Q: What does HSE06 give for interstitial C near the interface of SiO2 on 4H-SiC(1-100) (5.7 Å into the amorphous SiO2 from interface 1, bonded to 1 O + 1 Si at charge +2, bonded to 1 O + 2 Si at charge -2) (remark: one site in one model; one charge is only metastable; includes a wider rearrangement of the stack; this method missed its lab check)?
A: The E(0/-1) − EV in terms of the 4H-SiC valence band edge is 3.50 eV, the thermodynamic charge-transition level ε(0/-1) below the conduction-band minimum of 4H-SiC is -0.36 eV, the trap energy ET − EV for the 0/-1 transition, with respect to the a-SiO₂ valence band is 5.80 eV and the EC − Et (0/-1, a-SiO₂) is 1.68 eV.